Computed values

Task: estimate the HSE06 hybrid DFT result for SrAu₂SnSe₄ (space group No. 23).
Answer: calculated bandgap 1.3 eV

Q: What does r2SCAN meta-GGA give for BaV₂O₄(SeO₃)₂·H₂O (space group No. 14)?
A: The average volume of barium atoms by Bader partitioning is 24.9 Å3, the average volume of vanadium atoms by Bader partitioning is 6.8 Å3, the average volume of hydrogen atoms by Bader partitioning is 2.3 Å3, the average volume of selenium atoms by Bader partitioning is 14.6 Å3 and the average volume of oxygen atoms by Bader partitioning is 15.7 Å3.

Task: estimate the r2SCAN meta-GGA result for LaAgAl (space group P-62m).
Answer: real part of the relative permittivity at 633 nm -2.7 and imaginary relative permittivity (2nk) at 633 nm 22

Q: What does r2SCAN+rVV10 give for La₅Bi₃ (space group No. 193)?
A: The interstitial electron count per f.u. is 0.17.